{"compound": "RuBi8Sb3S16Br4", "space_group": "No. 12", "method": "r2SCAN+rVV10", "B_0 [GPa]": 47}
{"compound": "Ga2TlSm5 (114)", "space_group": "No. 140", "method": "r2SCAN", "γ_surf [J/m2]": 1.03}